With LAK, we obtain for tetragonal PbTe2 (I4/mcm, #140) a volume of 37 Å³ per atom.

Calculations on tetragonal Ni2HfCa (P4/mmm, #123) with PET-OMat-S (machine-learned potential) yield an elastic constant C44 of 27.78 GPa, a Poisson's ratio (Hill average) of 0.290, a longitudinal speed of sound in a polycrystal of 3.934 km/s, a transverse speed of sound in a polycrystal of 2.138 km/s and an elastic Debye temperature of 270.6 K.

Calculations on NbTa4 (I4/mmm) (on the lattice of NbW4) with PBEsol+DMFT yield a calculated band gap of 0.0 eV.

Calculations on tetragonal Ru2LaGeP (I4mm, #107) (+2% biaxial strain in the (001) plane) with r2SCAN+D3(BJ)-ATM yield a density of states within about 0.2 eV of the Fermi level of 0.394 states/eV per atom, an energy relative to the unstrained cell of 13.42 meV/atom and a mean in-plane stress, positive in tension of 6.046 GPa.

With DFT (LDA), we obtain for tetragonal Sn4PtIr (P4/mmm, #123) (-1.6% biaxial strain in the (001) plane) an energy relative to the unstrained cell of 5.123 meV/atom and a mean in-plane stress, positive in tension of -2.096 GPa.

With DFT-r2SCAN, we obtain for orthorhombic SnSbSe (Pmn2_1, #31) a volume of 31 Å³ per atom.

With HISS+SOC, we obtain for trigonal Al2Cu2MgBa (P-3m1, #164) a volume of 22 Å³ per atom.

With DFT-r2SCAN, we obtain for ScAsO3 (R3m) a static permittivity of 9.